DFT results

Within RPBE//rev-vdW-DF2, atomic B adsorbed on Si-terminated NbSi2(10-12) (remark: the same calculation in rev-vdW-DF2 missed its lab check) is found to have a formation energy (against BH3(g) and H2(g)) of -0.95 eV. interstitial chlorine in amorphous indium gallium zinc oxide (In:Ga:Zn = 10:1:1) (at a site where it rests at charge -1 as a chloride ion, with Cl bonded to Ga at 2.30 Å, In at 2.79 Å, In at 2.90 Å, In at 2.93 Å, Fermi level at the conduction band minimum, against ½Cl2) was studied in HSE06 (remark: a learned potential made the glass; not checked against measurements; one site in one model; includes a lasting rearrangement of the glass), where its formation energy (charge -1) equals -0.36 eV.